Computed values

When CrO6Rh3 [R3] is calculated with HSE06, the calculated band gap Eg is 2.80 eV. We ran HSE06 on AuN2Nb [R-3m] and found that its calculated band gap Eg is 0.71 eV. When HgMgTe2 [I-42d] is calculated with HSE06, the calculated band gap Eg is 1.63 eV. We ran HSE06 on Cd2OTe [I-42d] and found that its calculated band gap Eg is 0.44 eV. We ran r2SCAN on GeMn3P4 [Cm] and found that its calculated band gap Eg is 0.00 eV. We ran r2SCAN+U on Cu2MnO4Si [I-42m] and found that its calculated band gap Eg is 0.49 eV. We ran HSE06 on GeHgTe [P3m1] and found that its calculated band gap Eg is 0.00 eV. We ran HSE06 on Ba2IrO5 [Pnma] and found that its calculated band gap Eg is 2.01 eV. We ran r2SCAN on AgCu2Se2 [Pmma] and found that its calculated band gap Eg is 0.00 eV. When Bi3Cu12Pd2 [C2] (spin-unpolarized) is calculated with r2SCAN+rVV10, the calculated band gap Eg is 0.00 eV. We ran r2SCAN on MoN2Zn [P63mc] and found that its calculated band gap Eg is 0.27 eV. When Cd3Pt(OH)6F2 [C2/m] is calculated with HSE06, the calculated band gap Eg is 3.34 eV. When Br2F9Nb3O2 [P-1] is calculated with HSE06, the calculated band gap Eg is 2.28 eV. When F11In3Mn3 [P1] is calculated with r2SCAN+U, the calculated band gap Eg is 2.81 eV. When Fe2S8SiZn3 [Aem2] is calculated with HSE06, the calculated band gap Eg is 1.77 eV. When Mg5N12Ti4V2Zn [C2/m] is calculated with r2SCAN, the calculated band gap Eg is 0.39 eV. We ran r2SCAN on InAl3N4 [Pna21] and found that its calculated band gap Eg is 3.11 eV. We ran r2SCAN on GdGe2ScV2 [I4mm] and found that its calculated band gap Eg is 0.00 eV. We ran HSE06 on LiO3Ru [R3c] and found that its calculated band gap Eg is 1.51 eV. We ran HSE06 on orthorhombic beryllium silicon nitride and found that its calculated band gap Eg is 6.50 eV. We ran HSE06 on MgZnMo2N4 [R3m] and found that its calculated band gap Eg is 0.42 eV. We ran GW (G0W0@HSE06) on AgF2Na [P3m1] and found that its calculated band gap Eg is 5.08 eV. We ran r2SCAN on Co2Hf2N5Nb [P21/m] and found that its calculated band gap Eg is 0.00 eV. When Ag3GaO4Pd [P-1] is calculated with r2SCAN, the calculated band gap Eg is 0.00 eV.